{"formula": "ordered Cs0.5Li0.5MnP", "sg": "P4/nmm, tetragonal", "xc": "HSE06+D3", "maximum magnetic moment on an individual atom [μB]": 4.13, "spontaneous magnetization [T]": 0.00, "E(lowest non-FM order) − E(FM) [meV per magnetic atom]": -369}
{"formula": "MgVMo3N6", "sg": "P-31m, trigonal", "xc": "r2SCAN meta-GGA", "enthalpy of formation [eV atom⁻¹]": -0.85}
{"formula": "Cu12Fe17RuO40", "sg": "P-1, triclinic", "xc": "r2SCAN meta-GGA", "shear modulus [GPa]": 61, "elastic modulus [GPa]": 163}
{"formula": "SrMnWO6", "sg": "P21/c", "xc": "r2SCAN+U", "V/N [Å^3/atom]": 12.0}
{"formula": "ScSiBi4", "sg": "C2/m, monoclinic", "xc": "r2SCAN+rVV10", "V/N [Å^3/atom]": 30.2}
{"formula": "TiP", "sg": "I4_1md, tetragonal", "xc": "r2SCAN+rVV10", "ρ [g/cm^3]": 4.22, "cohesive energy [eV atom⁻¹]": 5.38, "DOS at EF [per eV per atom]": 0.614, "observed": "TiP (hexagonal, P63/mmc): density 4.27 g/cm³ (theoretical density)"}
{"formula": "Na4Ni3AuF12", "sg": "P21/c", "xc": "r2SCAN meta-GGA", "maximal altermagnetic spin-splitting energy [eV]": 0.17, "average altermagnetic spin splitting [eV]": 0.019, "E(lowest non-altermagnetic order) − E(lowest altermagnetic order) [meV per magnetic atom]": 13.2}
{"formula": "NaTi(HF2)F4", "sg": "P-1, triclinic", "xc": "derived from DFT (r2SCAN)", "r2SCAN mean-field band gap underlying one-shot GW [eV]": 4.97}
{"formula": "ScFe", "sg": "C2/m, monoclinic", "xc": "r2SCAN meta-GGA", "V/N [Å^3/atom]": 17.0}
{"formula": "FeSbO4", "sg": "I4_1md, tetragonal", "xc": "r2SCAN+U+rVV10", "enthalpy of formation [eV atom⁻¹]": -1.70}
{"formula": "Zn3N2", "sg": "R-3m, rhombohedral", "xc": "r2SCAN meta-GGA", "ρ [g/cm^3]": 6.27, "cohesive energy [eV atom⁻¹]": 2.72, "DOS at EF [per eV per atom]": 0.09, "observed": "Zn3N2 (cubic, Ia-3): density 6.4 g/cm³ (X-ray)"}
{"formula": "Mg2Mo3O8", "sg": "P6_3mc, hexagonal", "xc": "r2SCAN+U", "ρ [g/cm^3]": 5.41, "signed distance to the hull of all other phases (positive above) [meV/atom]": 68}